Calculated properties

| Compound | Space group | System | Theory | Remark | Electron affinity [eV] | measured |
|---|---|---|---|---|---|---|
| ferroelectric TaLiO3(11-20) surface | - | slab thickness = 7.7 Å | DFT-PBEsol | - | 3.97 | - |
| HfSnO4 | P2/c | (001) surface, 10.6 Å film | HSE06@PBE | - | 3.41 | - |
| CdV2O6 | C2/m | (010) surface, 7.2 Å film | DFT-r2SCAN | - | 4.66 | - |
| corundum-type Ga2O3(0001) surface | - | slab thickness = 9.1 Å | HSE06@PBE | - | 3.90 | Ga2O3 (C2/m): electron affinity 4 eV |
| HInO2 | Pmn21 | (100) surface, 11.7 Å film | revPBE+D3(BJ) | - | 4.56 | - |
| orthorhombic ordered GeS0.5Se0.5 | Pmc21 | two-dimensional crystal, 1L | DFT (LDA) | - | 3.67 | - |
| trigonal ZnHgCdS3(11-20) surface | P3m1 | slab thickness = 8.2 Å | HSE06@PBE | - | 4.28 | - |
| rhombohedral B2CSe | R3m | two-dimensional crystal, layer count 2 | HSE06@PBE | doubtful | 3.21 | - |